Calculated properties

- HfW7 [Im-3m]: r²SCAN shear modulus G 130 GPa, E 340 GPa